Simulation summary

Formula & Space group & System & Functional & Result \\
\hline
GaCoLuO$_4$ & Cm & under 12 GPa & r²SCAN+rVV10 & net spin moment 0.00 μB/atom \\
RbPbCl$_3$ (rubidium lead trichloride) & R-3 & -0.8% isotropic strain within the (11-20) plane & HSE06 & lattice parameter c 21.24 Å; density 3.586 g/cm³; mean distance to the closest neighbouring atom 2.925 Å; distance from rubidium to the closest atom in its first coordination shell 3.249 Å; longest Rb bond length in the first coordination shell 3.381 Å; strain perpendicular to the (11-20) plane 0.861 % \\